SrAu3 [Pnma] by r²SCAN => formation energy -0.61 eV/atom